{"compound": "the gas-phase ligand exchange Rh(EtCp)(CO)2 + AlH3 → RhH(CO)2 + AlH2(EtCp)", "method": "ωB97X-D3(BJ)", "entropy change at 298 K and 1 bar from the separated reactants to the singlet activated complex of step 1 of 2 [J/(mol K)]": -163.2, "ZPE correction to the TS enthalpy relative to the isolated reactants (singlet surface, step 1 of 2) [kJ/mol]": 5.4}
{"compound": "homogeneous gas-phase protolytic reaction between Pt(CH3O)Cl(CO)2 and CH3OH producing Pt(CH3O)2(CO)2 and HCl", "method": "ωB97X-D3(BJ)", "entropy change at 298 K and 1 bar from the separated reactants to the singlet activated complex of step 1 of 2 [J/(mol K)]": -168.6, "ZPE correction to the TS enthalpy relative to the isolated reactants (singlet surface, step 1 of 2) [kJ/mol]": 2.7}
{"compound": "the gas-phase addition VOCl3 + BCl3 → V(BCl2O)Cl4", "method": "ωB97X-D3(BJ)", "entropy change at 298 K and 1 bar from the separated reactants to the singlet activated complex of step 2 of 2 [J/(mol K)]": -176.8, "ZPE correction to the TS enthalpy relative to the isolated reactants (singlet surface, step 2 of 2) [kJ/mol]": 2.6}
{"compound": "gas-phase ligand exchange Ru(acac)2(CO)2 + BH3 → RuH(acac)(CO)2 + BH2OC(CH3)(CHC(CH3)(O))", "system": "acac: acetylacetonate", "method": "ωB97X-D3(BJ)", "entropy change at 298 K and 1 bar from the separated reactants to the singlet activated complex of step 2 of 2 [J/(mol K)]": -147.4, "ZPE correction to the TS enthalpy relative to the isolated reactants (singlet surface, step 2 of 2) [kJ/mol]": 10.6}
{"compound": "the gas-phase ligand exchange Ni(Me-amd)2 + BH3 → NiH(Me-amd) + BH2N(C(CH3)(NCH3))(CH3)", "system": "Me-amd: N,N'-dimethylacetamidinate", "method": "ωB97X-D3(BJ)", "remark": "spin-contaminated", "entropy change at 298 K and 1 bar from the separated reactants to the singlet activated complex of step 1 of 2 [J/(mol K)]": -162.5, "ZPE correction to the TS enthalpy relative to the isolated reactants (singlet surface, step 1 of 2) [kJ/mol]": 16.8}